Computed values

With rev-vdW-DF2, we obtain for the CH3CH2OH* → CH3CHOH* + H* step on ruthenium(0001) carrying 1.9 preadsorbed 1,3-cyclohexadiene (chd) molecules per nm² (1.59 nm² cell, chd: 1,3-cyclohexadiene) (remark: this method missed its lab check on clean surfaces' barriers; any barrier to entering the layer is left out) a transition-state energy relative to the gas-phase reactant of 0.05 eV.
Calculations on the loss of one O atom from adsorbed MoO2I2 to the Mo(321) surface, leaving MoOI2* and O*, at a NH precoverage of 12.6 per nm² (1.11 nm² of surface per periodic cell) with optB88-vdW//rev-vdW-DF2 (remark: the same calculation in rev-vdW-DF2 missed its lab check on clean surfaces' barriers; the barrier may be too high, as the path starts above the reactants' lowest state; the layer rearranges into a higher form than its reference, and a lower one may exist) yield a transition-state energy relative to the gas-phase reactant of -3.04 eV and a coverage-induced shift of the transition-state energy from its clean-surface value, both relative to the gas phase of 3.71 eV.